DFT results

We ran HSE06+D3(BJ) on Ce substituting for Zr in ZrTiSe4 (space group P2/m) (1 in 4) (remark: doubtful: it includes the strain energy of another functional's geometry) and found that its substitutional energy is -0.01 eV.

We ran r2SCAN+SOC on Pb incorporated on the Ga sublattice in GaZnCu2Y4 (space group R-3m) (1-in-4 replacement) (remark: doubtful: it includes the strain energy of another functional's geometry) and found that its substitutional energy is 0.06 eV.

When Br incorporated on the S sublattice (next to 1 Cu and 3 Sc) in CuSc4YS8 (space group R3m) (1-in-16 replacement) is calculated with DFT (r2SCAN), the substitutional energy is 0.47 eV.

When Rh substituting for Hf (15-fold site) in Hf5Si3 (space group P63/mcm) (1 in 20) is calculated with mBEEF (remark: doubtful: it includes the strain energy of another functional's geometry), the substitutional energy is 0.94 eV.

When Cd incorporated on the Fe sublattice in FeRbCs2F6 (space group Fm-3m) (1-in-4 replacement) is calculated with DFT (PBEsol), the substitutional energy is 1.94 eV.

When Sc incorporated on the Nb sublattice in L12 Ru3Nb (space group Pm-3m) (1-in-8 replacement) is calculated with r2SCAN+rVV10 (remark: doubtful), the substitutional energy is 0.46 eV.

When Se substituting for S (site 7 of 7) in W4S7Te (space group Pm) (1 in 28) is calculated with r2SCAN+SOC (remark: doubtful: it includes the strain energy of another functional's geometry), the substitutional energy is 0.45 eV.

We ran DFT-LDA on P incorporated on the Se sublattice (3-fold site) in antimonselite (Sb2Se3) (1-in-24 replacement) (remark: doubtful: it includes the strain energy of another functional's geometry) and found that its substitutional energy is 1.32 eV.

We ran BEEF-vdW on Al incorporated on the Ge sublattice (site 5 of 8) in Sn3Ge8Si3 (space group Cm) (1-in-16 replacement) (remark: doubtful: it includes the strain energy of another functional's geometry) and found that its substitutional energy is 0.03 eV.

When Nb incorporated on the W sublattice (site 5 of 5) in MoW5N6 (space group P3m1) (1-in-20 replacement) is calculated with DFT (PBEsol), the substitutional energy is -0.96 eV.

When W incorporated on the Nb sublattice (12-fold site) in Nb5As4 (space group I4/m) (1-in-15 replacement) is calculated with PET-MAD-S 1.6 (machine-learned potential), the substitutional energy is 0.85 eV.

We ran optB86b-vdW on La substituting for Ba in Ba2Zn6Sn3 (space group P31m) (1 in 6) (remark: doubtful: it includes the strain energy of another functional's geometry) and found that its substitutional energy is -0.21 eV.